an O vacancy with added F near the interface of SiO2 on Si(001) (model 3) (0.3 Å into the Si from interface 1) was studied in hybrid DFT (HSE06) (remark: one site in one model; a metastable level; this method missed its lab check), where its +1/0 trap level above the silicon valence band edge equals 1.01 eV and its 0/-1 trap level above the silicon valence band edge equals 0.91 eV.